Simulation summary

CeI₂O (R3m) was studied in rev-vdW-DF2 (remark: without LO-TO splitting), where its highest phonon wavenumber at q = 0 (without LO–TO splitting) equals 304 cm-1. Within PBE0, Zn2GePbP4 (I-4) is found to have a computed bandgap energy of 1.72 eV. Within HSE06 hybrid DFT, potassium peroxide (Cmce) (uniaxial [100] strain of +0.75%) is found to have a computed bandgap energy of 3.98 eV. Within DFT (PBEsol), LaPdSb2 (P4/nmm) is found to have a DOS near E_F (about ±0.4 eV) of 0.604 states/eV per atom. Within DFT (PBEsol), CCuNb₂S₂ (P3m1) is found to have a bulk elastic modulus of 174 GPa. GaN₄Sc₃ (P6̄m2) was studied in HSE06 hybrid DFT, where its computed direct gap E_g,dir equals 2.455 eV. Within r2SCAN meta-GGA, corundum-type vanadium(III) oxide (+1% biaxial strain parallel to (112̄0)) is found to have a DOS near E_F (about ±0.2 eV) of 0.477 states/eV per atom, a spin polarisation near the Fermi level of 100 %, a largest on-site spin moment of 1.904 μ_B, a strain energy E_s of 1.050 meV atom⁻¹ and a mean in-plane stress σ_∥ (positive = tensile) of 2.235 GPa. Experiment gives unstrained V2O3 (R-3c) an ordered moment of 1.2 μB (for V). Within evGW0@r²SCAN, magnesium cyanamide (R3̄m) (uniaxial [0001] strain of -2%) is found to have a computed direct gap E_g,dir of 6.854 eV. Within DFT (PBEsol), CrO₆Pb₂W (Fm3̄m) (uniaxial [110] strain of +1.6%) is found to have a DOS near E_F (about ±0.2 eV) of 0.198 states/eV per atom, a spin polarisation near the Fermi level of -93.44 %, a largest on-site spin moment of 2.306 μ_B, a strain energy E_s of 1.496 meV atom⁻¹ and a uniaxial tensile stress (negative in compression) of 2.762 GPa. Within TASK, H₆MnNaRb (F4̄3m) is found to have a largest on-site spin moment of 3.377 μ_B. Within r2SCAN meta-GGA, Fe₂Ni₅Pd₂ (C2/m) (+3% biaxial strain parallel to (010)) is found to have a V/N of 12.1 A^3/atom. Within N12, CoCuIrTi (P4₂22) is found to have a DOS near E_F (about ±0.4 eV) of 0.890 states/eV per atom, a spin polarisation near the Fermi level of -24.21 % and a largest on-site spin moment of 0.558 μ_B.